DFT results

At the r2SCAN+D3(BJ) level, tetragonal La1 Na1 O1 Se1 (P4/nmm, #129) shows an atomic volume of 20.9 Å3/atom.
At the PBEsol+D3(BJ) level, cubic ordered LiMg0.25Zn0.75As (P-43m, #215) (remark: doubtful: it includes the strain energy of another functional's geometry) shows an E_f of -0.54 eV atom⁻¹.
At the DFT-r2SCAN level, 3R-AgGaO2 (uniaxial [1-100] strain of +3%) shows an energy relative to the unstrained structure of 6.847 meV per atom and a uniaxial stress (tension positive) of 6.112 GPa.
At the PET-MAD-S 1.6+D3(BJ) (machine-learned potential) level, InPCl6 (P312) shows a lowest optical phonon frequency at Γ (imaginary shown as negative) of -51.92 cm^-1.
According to DFT-PBEsol, tetragonal ordered Cs0.5K0.5MgSb (P4mm, #99) has a lowest optical phonon frequency at Γ (imaginary shown as negative) of 60.43 cm^-1.
According to DFT-r2SCAN, trigonal Ca1 Ir1 La1 (P3m1, #156) (using the SrLaIr cell parameters) has a basal-plane ρλ of 42.95 10⁻¹⁶ Ω m² and a (ρλ)_c of 28.44 10⁻¹⁶ Ω m².
At the PET-OMAD-S (machine-learned potential) level, orthorhombic Al1 Sc1 Se3 Sr1 Te1 (Aem2, #39) (remark: without LO-TO splitting) shows a highest optical phonon frequency at Γ of 377 cm^-1.
At the DFT-HSE06 level, monoclinic ordered Al1.5In0.5S2Se (Cm, #8) shows a calculated Eg of 3.24 eV.
At the PET-OMat-S (machine-learned potential) level, tetragonal B3 N2 P1 (I-4m2, #119) shows a C44 of 234.7 GPa, a Poisson's ratio (Voigt–Reuss–Hill average) of 0.181, a hardness (Vickers, empirical estimate) of 31.19 GPa, a polycrystalline longitudinal sound velocity of 12.69 km/s, an isotropic aggregate VS of 7.920 km/s and an elastic Debye temperature θD of 1317 K.
At the TM level, trigonal N1 Nb1 V1 (P31m, #157) shows a near-Fermi-level density of states (DOS, window half-width ≈ 0.2 eV) of 0.456 states/eV per atom.
According to WC, tetragonal Nb1 O8 V1 Y2 (I-4m2, #119) (remark: doubtful: it includes the strain energy of another functional's geometry) has a formation energy referenced to the I41/amd phases of YVO4 and YNbO4 of 0.758 meV per atom.
According to r2SCAN+SOC, Hg2Zn3S4Se (R3m) has an E_f of -0.65 eV atom⁻¹.
At the DFT-PBEsol level, tetragonal Ag1 Al1 Ta1 (P4/nmm, #129) shows a lowest optical phonon frequency at Γ (imaginary shown as negative) of 74.63 cm^-1.
At the r2SCAN+SOC level, orthorhombic ordered Cd0.5Hg0.5S0.25Te0.75 (Pmm2, #25) shows a calculated Eg of 0.00 eV.
At the DFT-r2SCAN level, hexagonal C5 V2 W3 (P-6m2, #187) shows a near-Fermi-level density of states (DOS, window half-width ≈ 0.2 eV) of 0.508 states/eV per atom.
At the rVV10 level, trigonal Mo3 S3 Se2 Te1 (P3m1, #156) (uniaxial [1-100] strain of -0.8%) shows an energy relative to the unstrained structure of 0.622 meV per atom and a uniaxial stress (tension positive) of -1.236 GPa.